[r2SCAN+rVV10] (101) surface of α-cristobalite SiO2 with 4.9 Q³ silanols/nm², band of the Si-O stretch of OH bonded to Hf and Si (one mode per cell) at the reacting site after the step Hf-O-H* + SiH(NMe2)3 → Hf-O-SiH(NMe2)2* + HNMe2 (earlier: HfCl4 binds at O-H and loses Cl as HCl, then H2O replaces the grafted group's Cl with OH, releasing HCl (three times)), cell area 1.6 nm² (remark: the product may have lower forms): mean length of the stretching bonds = 1.668 Å, Cartesian force constant between the bond's two atoms (along the bond) = 20.0 eV/Å²